First-principles data

| crystal | symmetry | case | method | remark | result |
|---|---|---|---|---|---|
| wurtzite aluminum nitride | - | V_N–Hf_Al, charge +1, spin 1/2, about Cs symmetry, nucleus: Al with 3 N at 1.86 to 1.89 Å, 2.98 Å from the atom with the most spin | PBEsol on HSE06 geometries | - | ²⁷Al C_Q 13.6 MHz; ∫(ρ↑ − ρ↓) dV over the atom's Voronoi cell 0.046 electrons |
| α-alumina | R-3c, #167 | Nb_Al, charge 0, spin 1, about C3 symmetry, nucleus: Al with 6 O at 1.84 to 1.98 Å, 3.57 Å from the atom with the most spin, mean of 3 alike | HSE06 | the sign means little, as η is near 1 | ²⁷Al C_Q 2.40 MHz; EFG asymmetry parameter η 0.97 |